Simulation summary

NbTa3As4 (No. 5) / LDA / energy of mixing from NbAs and TaAs in the I41md structure: -1.314 meV/atom